crystal & space group & system & functional & relaxation volume Ω$_{rel}$ of an interstitial carbon atom [Å3] & C-induced change in net cell magnetic moment (one atom added) [Bohr magnetons] \\
\hline
antifluorite GeMg$_{2}$ & Fm-3m, No. 225 & C$_{\mathrm{i}}$ & DFT (r2SCAN) & 14.1 & 1.82 \\
β-N$_{4}$Si$_{3}$ & P6$_{3}$/m, No. 176 & C$_{\mathrm{i}}$ & DFT (r2SCAN) & 13.9 & 0.00 \\
θ-Al$_{2}$Cu & I4/mcm, No. 140 & C$_{\mathrm{i}}$ & DFT (r2SCAN) & 7.6 & 0.00 \\
HfZr2N4 & Cmcm & interstitial C & DFT (r2SCAN) & 5.4 & 0.00 \\